{"compound": "Re(C₇H₁₅O₂)O₃ molecular crystal, where C₇H₁₅O₂ is SMILES COC(C)(C)C(C)(C)[O-]", "system": "molecular lattice, primitive orthorhombic, sp. gr. Pbca, Z = 8", "method": "PBE0-D4//rev-vdW-DF2", "remark": "the same calculation in rev-vdW-DF2 missed its lab check on differences between like compounds", "energy of sublimation in the static-lattice approximation [kJ/mol]": 106.3, "latent heat of sublimation at 298 K, estimated by subtracting 2RT from the static energy [kJ/mol]": 101.3, "van der Waals (D4) contribution to the static-lattice sublimation energy [kJ/mol]": 89.5}
{"compound": "HfSiO₄", "space_group": "I4₁/amd", "system": "vanadium-for-hafnium substitution, charge +1, atom: O with 1 Si at 1.66 Å, 1 V at 1.96 Å and 1 Hf at 2.37 Å, 2.0 Å from the defect", "method": "r²SCAN ΔSCF", "remark": "such values missed their lab check", "O 1s core-level binding energy shift from the defect-free crystal [eV]": 0.28, "initial-state contribution to the O 1s core-level shift relative to the perfect crystal [eV]": 1.02, "ΔEB(O 1s) due to final-state effects (vs. the pristine host) [eV]": -0.74}
{"compound": "gallium zinc oxide (amorphous, 1 Ga per 5 Zn)", "system": "O atom (bonded to 1 Ga and 3 Zn; 3.93 Å from the defect) at interstitial H (charge -1; as a hydroxyl; nearest metals Zn at 2.3 Å, Zn at 2.3 Å, Zn at 2.4 Å, Zn at 2.4 Å and Zn at 2.5 Å)", "method": "HSE06 on r²SCAN geometries", "remark": "such values missed their lab check; a learned potential made the glass; it may ionize in a larger cell; metals trap two of the electrons, and in HSE06 such forms are almost never as stable as charge +1; includes a lasting rearrangement of the glass", "C_Q (e²qQ/h) of ¹⁷O [MHz]": -2.68}
{"compound": "WN", "space_group": "Pm3̄m", "system": "solute Sn atoms, chemical potentials bounded by the elemental phases or spontaneous vacancy formation, competing compounds not considered", "method": "r2SCAN", "remark": "not checked against measurements; this route is in doubt", "W-rich equilibrium activation enthalpy of interstitial diffusion, with its most stable site as the zero of energy [eV]": 6.16, "N-rich equilibrium activation enthalpy of interstitial diffusion, with its most stable site as the zero of energy [eV]": 7.11}
{"compound": "HNMe2 adsorbed on fluorinated wurtzite ZnO(0001), with 5.6 bridging F per nm²", "system": "undissociated, 0.92 molecules/nm²", "method": "ωB97M-V//r²SCAN+rVV10", "remark": "not checked against measurements; the slab has an unscreened polarization field; a bond of the surface opens", "E_slab+ads − E_slab − E_ads,free [eV]": -1.62}
{"compound": "zircon-type ZrSiO₄", "system": "Y_Zr, charge +1, spin 1, about C1 symmetry, nucleus: O with 1 Si at 1.66 Å and 2 Zr at 2.22 to 2.29 Å, 6.87 Å from the atom with the most spin", "method": "PBEsol on HSE06 geometries", "remark": "the sign means little, as η is near 1", "oxygen-17 quadrupole coupling constant (QCC) [MHz]": 3.26}
{"compound": "the reaction HI* → H* + I* on Rh(111) precovered with 3.0 CH2CHCH2 per nm²", "system": "1.01 nm² cell", "method": "rev-vdW-DF2", "remark": "the saddle is mainly another motion than the bond's breaking", "r(I···H) of the scissile bond in the transition structure [Å]": 1.99, "absolute value of the transition-state imaginary frequency, frozen slab [cm-1]": 93, "net adsorbate charge at the transition state from Bader analysis [e]": -0.28, "ZPE(TS) − ZPE(reactant state) [eV]": -0.03}
{"compound": "4H-SiC", "space_group": "P6₃mc", "system": "Sc_Si-Ti_Si, polytype 4H, defect charge -1, Si position with 4-fold C coordination at 1.88-1.89 Å", "method": "r2SCAN", "atoms-in-molecules (AIM) charge of one carbon atom 1.3 Å from the defect's center [e]": -2.33, "mean Bader charge on 2 C atoms at 2.5 Å from the defect centre [e]": -2.54, "mean Bader charge on 2 C atoms at 2.6 Å from the defect centre [e]": -2.65, "mean Bader charge on 2 Si atoms at 2.7 Å from the defect centre [e]": 2.75, "partial charge q from Bader analysis of one C atom 3.4 Å away from the defect center, the lower in signed value of 2 types there [e]": -2.72, "C QTAIM charge (single atom, 3.4 Å from the defect centre, higher-valued of 2 site types there) [e]": -2.52}
{"compound": "splitting of surface-bound CH₃CH₂OH into surface-bound CH₃CHOH and H on the iridium (111) surface already carrying 1.9 cyclopentadienyl ligands per square nanometer", "system": "1.61 nm² of surface per periodic cell", "method": "r²SCAN+rVV10//rev-vdW-DF2", "remark": "the same calculation in rev-vdW-DF2 missed its lab check on clean surfaces' barriers; the layer has a lower arrangement that the search missed", "ETS − EIS, with the adsorbed reactant as initial state [eV]": 0.71, "transition-state energy relative to the separately adsorbed products [eV]": 1.04}
{"compound": "monoclinic HfO2", "space_group": "P21/c", "system": "C on O's site next to Lu on Hf's site, charge 0, spin 1/2, on the O site with 3 Hf at a mean 2.08 Å, about C1 symmetry, nucleus: Hf with 6 O at 2.07 to 2.27 Å and 1 C at 2.22 Å, 2.22 Å from the atom with the most spin", "method": "HSE06", "remark": "the isotropic part lacks core polarization", "smallest-magnitude principal value of the ¹⁷⁷Hf hyperfine tensor [MHz]": -17.5, "intermediate-magnitude principal value of the ¹⁷⁷Hf hyperfine tensor [MHz]": -20.6, "¹⁷⁷Hf principal hyperfine coupling constant (largest in magnitude) [MHz]": -21.8}
{"compound": "a-InGaZnO (In:Ga:Zn = 1:1:2)", "system": "O atom (bonded to 1 In, 1 Ga and 1 Zn; 3.75 Å from the defect) at interstitial H (charge -1; as H on metal; nearest metals Ga at 1.7 Å, Zn at 1.8 Å, Zn at 2.3 Å, Ga at 2.4 Å and Ga at 3.5 Å)", "method": "LAK on r²SCAN geometries", "remark": "such values missed their lab check; a learned potential made the glass; usually not the lowest form at this charge", "C_Q (e²qQ/h) of ¹⁷O [MHz]": 4.24}
{"compound": "Nb/MgO(100) (single adatom, bare surface)", "method": "r²SCAN+rVV10", "remark": "this method missed its lab check on metal adatoms", "Eb of the adatom relative to the free atom (negative = bound) [eV]": -1.660}
{"compound": "bare (101̄0)-oriented AlN substrate", "system": "etch step *Al + *NH2 + HBr(g) → *Al-Br + NH3(g) (HBr turning NH2 into NH3; once the site has reacted with 2 HBr), computational cell spanning 0.93 nm² in the surface plane", "method": "HSE06-D3(BJ)//r²SCAN+rVV10", "computed initial thin-slab band gap including surface states [eV]": 3.98, "E_HOMO − E_vac of the slab before reaction [eV]": -7.35, "energy of the lowest unoccupied state of the initial slab, referenced to vacuum [eV]": -3.37, "computed gap between the highest occupied and lowest unoccupied levels of the thin slab, surface states included, after the step and loss of any gaseous product [eV]": 3.63, "vacuum-referenced energy of the slab's highest occupied state after reaction and desorption of any volatile product [eV]": -6.85, "position of the slab's lowest empty electronic level after the step and loss of any gaseous product (vacuum level set to zero) [eV]": -3.22}
{"compound": "B2H6 adsorbed on chlorinated rutile TiO2(110), with 2.6 terminal Cl and 2.6 bridging Cl per nm²", "system": "coverage 0.87 per nm², intact", "method": "r²SCAN+rVV10", "remark": "at best metastable, as a reacted form is lower in r2SCAN+rVV10", "net charge of the adsorbed species by Bader partitioning [e]": 0.06, "adsorption-induced vacuum level shift [eV]": -0.29}
{"compound": "elementary step Al(C₂H₅)₃Cl* → Al(C₂H₅)₂Cl* + C₂H₅* on the Al-terminated D0₂₃-ZrAl₃(110) slab", "method": "harmonic transition-state theory on optB88-vdW//rev-vdW-DF2", "remark": "the same calculation in rev-vdW-DF2 missed its lab check on barriers", "log10 of the forward rate coefficient in s⁻¹ at 200 °C": 8.0, "log10 of the forward rate coefficient in s⁻¹ at 300 °C": 8.9, "log10 of the forward rate coefficient in s⁻¹ at 400 °C": 9.5, "log₁₀(k_−1/s⁻¹), reverse step, per site with θ = 1 for each reacting adsorbate, T = 300 °C": 4.3}
{"compound": "a-InGaZnO (In:Ga:Zn = 2:1:2)", "system": "O atom (bonded to 2 In and 2 Zn at 1.94 to 2.24 Å), non-defective cell, melt-quench realization 7", "method": "r²SCAN with semicore states", "remark": "such values missed their lab check; a learned potential made the glass", "C_Q (e²qQ/h) of ¹⁷O [MHz]": 2.16}
{"compound": "amorphous CaMgSi2O6", "system": "reaction Ca-O + H2 → Ca-H + H-O of one molecule with one Ca-O bond, at one 2.33 Å bond picked as typical, with the attacked Ca bonded to 8 O, and the leaving O to 1 Si, 1 Mg and 2 Ca at angles of 84°, 91° and 140° to the bond", "method": "r²SCAN+rVV10", "remark": "a learned potential made the glass; other bonds change too; rough, as the saddle's unstable mode wasn't resolved", "zero-point energy correction to the transition-state energy relative to the free gas and the empty glass [eV]": 0.16}
{"compound": "H-terminated Si(110) (one H per surface Si atom)", "system": "etch step (*Si)Si(OH)3 + H2O2(g) → *Si(OH) + Si(OH)4(g) (H2O2 breaking the last Si-Si back bond; once the site has reacted with 2 H2O), computational cell spanning 1.25 nm² in the surface plane", "method": "r²SCAN+rVV10", "transition-state Si-O distance, shorter of the two bonds made [Å]": 2.86, "Si-O bond length at the saddle point, longer of two new bonds [Å]": 3.05, "scissile O–O bond length in the transition-state geometry [Å]": 1.54, "scissile Si–Si bond length in the transition-state geometry [Å]": 2.75, "lower limit of the transition-state imaginary vibrational frequency [cm-1]": 201}
{"compound": "gaseous IrMe(CO)4", "system": "name: tetracarbonyl(methyl)iridium", "method": "binary-encounter-Bethe (BEB) theory on G0W0 levels//ωB97X-D3(BJ)", "remark": "not checked against measurements", "electron-impact TICS at 10 eV [Å²]": 0.289, "electron-impact TICS at 12 eV [Å²]": 1.20, "electron-impact TICS at 15 eV [Å²]": 2.83, "electron-impact TICS at 20 eV [Å²]": 6.71, "electron-impact TICS at 30 eV [Å²]": 13.4, "electron-impact TICS at 50 eV [Å²]": 19.3}
{"compound": "reaction Al(C2H5)3* → Al(C2H5)2* + C2H5* on Al/Ni-terminated NiAl(110) precovered with 3.0 (EtCp) per nm²", "system": "1.64 nm² of surface per periodic cell", "method": "harmonic transition-state theory on r²SCAN+rVV10//rev-vdW-DF2", "remark": "the same calculation in rev-vdW-DF2 missed its lab check on clean surfaces' barriers; may be too fast, as any rise to the separated fragments isn't counted", "log₁₀ of the reaction probability per gas-surface collision at 300 °C, without blocking by the layer": -13.4}
{"compound": "adsorbed NiCl₂ on Al-terminated Ni₂Al₃(101̄1)", "method": "r²SCAN+rVV10//rev-vdW-DF2", "remark": "the same calculation in rev-vdW-DF2 missed its lab check", "chemisorption or physisorption energy (negative if bound) [eV]": -5.36, "E_form (ref. Ni(s), HCl(g), H₂(g)) [eV]": -4.29}
{"compound": "bilayer of PtSSe (S-Pt-Se from the bottom) on PtSSe (Se-Pt-S from the bottom) in AcB CbA stacking", "system": "atomic planes listed from the bottom, A/B/C for anions and a/b/c for cations", "method": "LDA", "remark": "not checked against measurements", "computed band gap [eV]": 0.70}
{"compound": "interstitial H near the interface of HfO2 on GaN(0001)", "system": "1.0 Å into the amorphous HfO2 from interface 1, the Ga face, (0001), of GaN against HfO2, bonded to 1 O at charge +1, bonded to 2 Hf at charge -1", "method": "HSE06", "remark": "one site in one model", "net spin moment, q = +1 [Bohr magnetons]": 0.00, "shortest bond distance from the H atom, to a neighbouring O, charge state +1 [Å]": 0.978, "atomic charge of H in the intrinsic atomic orbital basis, charge state +1 [e]": 0.36}
{"compound": "ordered In₀.₂₅Al₀.₇₅As", "space_group": "P4̄3m", "system": "Ruᵢ, alloy with ordered site occupancies", "method": "r²SCAN with HSE06 band edges", "remark": "a lower state may be missing; such peaks were too low in GaN", "PL peak position for radiative electron capture by the +1 charge state [eV]": 1.05}